Simulation summary

When AlGa₂P₂As (No. 164) is calculated with DFT (PBEsol), the density of states within about 0.2 eV of the Fermi level is 0.425 states/eV per atom. When PtPd₂Ta (No. 123) is calculated with r2SCAN+SOC, the theoretical band gap is 0.00 eV.